Simulation summary

SrCa2O3 (P-3m1) (at a pressure of 6 GPa) was studied in DFT-r2SCAN (remark: without LO-TO splitting), where its highest zone-center phonon equals 532 cm⁻¹. Within CAM-B3LYP, In2Al3Sb5 (I-4m2) (at a pressure of 1 GPa) (remark: without LO-TO splitting) is found to have a highest zone-center phonon of 347 cm⁻¹. As measured, AlP (zincblende, F-43m) has a formation enthalpy of -164.4 kJ/mol, or -0.8519 eV/atom (298.15 K). Within DFT-HSE06, AlP (P-6m2) (remark: doubtful: it includes the strain energy of another functional's geometry) is found to have a formation energy of -0.13 eV per atom. WMo2S5Te (P3m1) was studied in GFN1-xTB (tight binding) (remark: doubtful: it relaxed to a cell whose proportions differ from the given one's by over 8%), where its elastic constant C13 equals 23.13 GPa, its elastic constant C33 equals 109.5 GPa, its elastic constant C44 equals 17.81 GPa and its Poisson's ratio (Hill average) equals 0.252. Measurements on unstrained AlN (2H, P63mc) find a density of 3.26 g/cm³. Measurements on unstrained AlN (zincblende, F-43m) find a = 4.38 Å (298 K). AlN (F-43m) (uniaxial strain ε = -0.75% along [111]) was studied in DFT-r2SCAN, where its lattice constant a equals 4.359 Å, its density equals 3.286 g/cm³, its mean distance to the nearest neighbour equals 1.883 Å, its shortest distance from Al to its first shell of neighbours equals 1.883 Å, its longest distance from Al to its first shell of neighbours equals 1.889 Å and its mean transverse strain equals 0.111 %. Within DFT-r2SCAN, GdIr2Ga2 (I4/mmm) is found to have a lowest optical phonon at the zone centre (negative if imaginary) of 78.83 cm⁻¹. Within DFT-HSE06, Sn3Ge2SiN8 (R3m) (at a pressure of 3 GPa) is found to have a volume of 10.9 Å³ per atom. Within PET-OMat-S (machine-learned potential), AgCu2Al (Pmm2) is found to have a formation energy of -0.07 eV per atom. Within DFT (LDA), Ge2S3 (R-3) (remark: doubtful: it relaxed to a cell whose proportions differ from the given one's by over 8%) is found to have a lowest optical phonon at the zone centre (negative if imaginary) of 79.91 cm⁻¹. Within BEEF-vdW, ScAlN2 (R3m) is found to have a volume of 12.7 Å³ per atom. Rb3AuBr2 (I4/mmm) (on the lattice of Rb3AuI2) was studied in DFT-HSE06, where its calculated band gap equals 3.49 eV. Within PET-OMAD-S+D3(BJ) (machine-learned potential), BeGePAs (Cc) is found to have a formation energy of -0.19 eV per atom. TaAl (P2_1/m) was studied in DFT (LDA), where its density of states within about 0.2 eV of the Fermi level equals 0.478 states/eV per atom and its mean Fermi velocity equals 4.346 10⁵ m/s. Rh2Ni2AsP (P4mm) was studied in DFT-r2SCAN, where its formation energy equals -0.57 eV per atom. Sc4SbS4 (I4/m) (in the Sc4AsS4 lattice) was studied in DFT-PBEsol (remark: doubtful: the average over energy may be far from the value at the Fermi level itself, and can even change the other way), where its density of states within about 0.2 eV of the Fermi level equals 0.287 states/eV per atom. MgZn4Se3Te2 (R3m) was studied in RS-DDH+SOC, where its calculated band gap equals 1.33 eV. Within SevenNet-l3i5 (machine-learned potential), W4Rh (I4/m) is found to have a bulk modulus of 276 GPa. Hg2SeTe (P3m1) was studied in r2SCAN50, where its calculated band gap equals 1.59 eV. Within DFT (LDA), MgCd2HgTe4 (Amm2) is found to have a hole mass (harmonic mean over directions) of 0.103 m_e. Within r2SCAN+D3(BJ), Rh3P3I5Cl (P31m) is found to have a formation energy of -0.57 eV per atom. Within DFT-r2SCAN, Cs2KYNb2O8 (P3m1) is found to have a highest zone-centre vibration of the computed cell of 891.0 cm⁻¹. Within DFT-HSE06, CsNaSe (P-6m2) is found to have a calculated smallest direct gap of 2.557 eV. Within BEEF-vdW, Ag4NiZn3 (P4/mmm) is found to have a volume of 16.2 Å³ per atom. Sr6AsN (C2/m) (uniaxial strain ε = -3% along [100]) was studied in HISS, where its calculated band gap equals 0.00 eV.